{"compound": "monoclinic ZrO2", "system": "Si on the Zr site (Si_Zr), charge +1, spin 1/2, about C1 symmetry, nucleus: O with 2 Zr at 2.08 to 2.12 Å and 1 O at 2.38 Å, with the most spin", "method": "PBEsol on HSE06 geometries", "¹⁷O Fermi contact term [MHz]": -23.7, "electron–nuclear dipolar coupling constant T for ¹⁷O (A∥ = A_iso + 2T) [MHz]": -95.9, "nuclear quadrupole coupling constant of ¹⁷O [MHz]": -10.0, "Voronoi spin population of the atom [electrons]": 0.649}
{"compound": "monoclinic HfO2", "system": "Y on the Hf site (Y_Hf), charge +1, spin 1, about C1 symmetry, nucleus: O with 3 Hf at 2.09 to 2.25 Å and 1 O at 2.38 Å, 3.87 Å from the atom with the most spin", "method": "r2SCAN on HSE06 geometries", "remark": "a lower, rearranged state exists; in a test radical the isotropic part was over 25% off the all-electron value", "¹⁷O Fermi contact term [MHz]": -33.1, "electron–nuclear dipolar coupling constant T for ¹⁷O (A∥ = A_iso + 2T) [MHz]": -33.8}
{"compound": "alpha-quartz SiO2", "space_group": "P3221", "system": "C on Si's site next to interstitial Cu, charge 0, spin 1/2, about C2 symmetry, nucleus: O with 1 Si at 1.58 Å and 1 Cu at 1.78 Å, 1.78 Å from the atom with the most spin, mean of 2 alike", "method": "PBEsol on HSE06 geometries", "¹⁷O Fermi contact term [MHz]": -23.0, "electron–nuclear dipolar coupling constant T for ¹⁷O (A∥ = A_iso + 2T) [MHz]": -16.3, "nuclear quadrupole coupling constant of ¹⁷O [MHz]": -3.69, "Voronoi spin population of the atom [electrons]": 0.096}
{"compound": "anatase TiO2", "space_group": "I41/amd", "system": "Fe on Ti's site, charge +1, spin 3/2, about D2d symmetry, nucleus: O with 3 Ti at 1.88 to 1.99 Å, 4.21 Å from the atom with the most spin, mean of 4 alike", "method": "PBEsol on HSE06 geometries", "remark": "a lower, rearranged state exists", "¹⁷O Fermi contact term [MHz]": 0.15, "electron–nuclear dipolar coupling constant T for ¹⁷O (A∥ = A_iso + 2T) [MHz]": 0.23, "nuclear quadrupole coupling constant of ¹⁷O [MHz]": -1.24, "Voronoi spin population of the atom [electrons]": -0.003}
{"compound": "InGaZnO4", "space_group": "P2/m", "system": "Os on Ga's site, Ga and Zn ordered in rows, charge +2, spin 1/2, about Cs symmetry, nucleus: O with 1 Os at 1.98 Å and 3 In at 2.25 to 2.28 Å, 1.98 Å from the atom with the most spin", "method": "PBEsol on HSE06 geometries", "¹⁷O Fermi contact term [MHz]": 0.40, "electron–nuclear dipolar coupling constant T for ¹⁷O (A∥ = A_iso + 2T) [MHz]": -9.05, "nuclear quadrupole coupling constant of ¹⁷O [MHz]": -3.24, "Voronoi spin population of the atom [electrons]": 0.070}
{"compound": "α-Al2O3", "system": "O-site vacancy (V_O), charge +1, spin 1/2, about C2 symmetry, nucleus: O with 4 Al at 1.86 to 2.00 Å, 1.93 Å from the atom with the most spin, mean of 2 alike", "method": "DD-PBE0 on HSE06 geometries", "¹⁷O Fermi contact term [MHz]": -15.4, "electron–nuclear dipolar coupling constant T for ¹⁷O (A∥ = A_iso + 2T) [MHz]": -3.92, "nuclear quadrupole coupling constant of ¹⁷O [MHz]": 1.94, "Voronoi spin population of the atom [electrons]": 0.032}
{"compound": "HfSiO4", "space_group": "I41/amd", "system": "vacancy of Si, charge 0, spin 1, about C1 symmetry, nucleus: O with 1 Si at 1.63 Å and 2 Hf at 2.15 to 2.23 Å, 3.28 Å from the atom with the most spin", "method": "PBEsol on HSE06 geometries", "remark": "a lower, rearranged state exists; the state is in doubt", "¹⁷O Fermi contact term [MHz]": -1.55, "electron–nuclear dipolar coupling constant T for ¹⁷O (A∥ = A_iso + 2T) [MHz]": -1.78, "Voronoi spin population of the atom [electrons]": 0.020}
{"compound": "bixbyite In2O3", "space_group": "Ia-3", "system": "F on the O site paired with the F interstitial (F_O–F_i), charge +1, spin 1/2, about C1 symmetry, nucleus: O with 4 In at 2.09 to 2.45 Å and 1 F at 2.39 Å, with the most spin", "method": "HSE06", "¹⁷O Fermi contact term [MHz]": -29.8, "electron–nuclear dipolar coupling constant T for ¹⁷O (A∥ = A_iso + 2T) [MHz]": -79.9, "nuclear quadrupole coupling constant of ¹⁷O [MHz]": -8.78, "asymmetry parameter η": 0.24, "Voronoi spin population of the atom [electrons]": 0.497, "integrated s spin density inside the atomic PAW sphere [electrons]": 0.008}